First-principles data

β-Si₃N₄(0001) with respective NH₂ and NH surface densities of 6.0 and 6.0 nm⁻², reaction N-H* + AlHMe2 → N-AlMe2* + H2 (first ligand exchange), cell area 1.50 nm² by r2SCAN+rVV10 -> H···H distance at the TS (bond formation) 0.95 angstrom, TS bond length of the new Al-N bond 1.84 angstrom, saddle-point distance R(N···H) of the bond broken in the reaction 1.43 angstrom, saddle-point distance R(Al···H) of the bond broken in the reaction 1.77 angstrom, lower bound for the imaginary frequency ν‡ at the saddle point 633 cm-1